## the second intermediate in the aqueous cleavage of the Si-N bond of Si(NH2)2(OH)-N(SiH3)2 (a cluster model of silicon nitride) by HF2⁻ with NH4⁺, 3 further explicit waters, etchant at 1 mol/L, its parts already together, associative path; at this point: adduct
ωB97M-V/SMD//B3LYP-D4 results
Si(central)–N(leaving) Wiberg index: 0.69
IAO charge on the central Si atom: 1.83 e
IAO atomic charge on the departing N atom: -1.34 e
Wiberg bond index of the newly formed Si–F bond: 0.58